Calculated properties

| Formula | Functional | Result |
|---|---|---|
| MoSTe/MoxW1−xTe2 (x = 0.75) bilayer | r²SCAN+rVV10 with HSE06 band edges | ΔEc (MoSTe relative to Mo0.75W0.25Te2) 0.380 eV |
| film of Cu (111) on SrO-ended SrTiO3 (001) | r²SCAN+rVV10 with HSE06 band edges | n-type Schottky barrier 1.49 eV |
| junction between AlxGa1−xAs (x = 0.6875) and GaAs1−xSbx (x = 0.0625) on a (001) GaAs substrate | HSE06+SOC | ΔEc (GaAs0.9375Sb0.0625 relative to Al0.6875Ga0.3125As) -0.308 eV; ΔEv (Al0.6875Ga0.3125As relative to GaAs0.9375Sb0.0625) -0.513 eV; calculated band gap Eg of Al0.6875Ga0.3125As 1.95 eV; calculated band gap Eg of GaAs0.9375Sb0.0625 1.13 eV |
| Al (111) [Fm-3m] deposited on RbLaS2 (0001) [R-3m] | r²SCAN+rVV10 | closest atomic contact across the interface 3.67 Å; interface dipole potential 1.69 eV |